Computed values

r2SCAN+rVV10 run on AgZnF7 (Imma), (001) surface finished: VBM depth below vacuum (semi-local functional) = 10.36 eV, electron affinity at the semilocal level = 9.89 eV
r2SCAN+U+rVV10 run on (100) cubic Mg₃NiO₄ surface (Pm3̄m), atoms: as cut, against: Si (remark: from the mean of two faces 0.8 eV apart) finished: VBM depth below vacuum (semi-local functional) = 4.94 eV, electron affinity at the semilocal level = 1.02 eV, conduction-band offset ΔEc from silicon (semilocal DFT) = 3.55 eV, VBO relative to Si (non-hybrid DFT, positive for a VBM below that of Si) = -0.37 eV, lower of the electron and hole barrier heights from Si in non-hybrid DFT = -0.37 eV